Simulation summary

According to r2SCAN+rVV10, Ba2SiS4 (P21/m) has a ΔE(VB1–VB2) of 0.00 eV. At the r2SCAN level, Sc$_2$O$_7$Te$_2$ (No. 15) shows a ΔE(VB1–VB2) of 0.00 eV.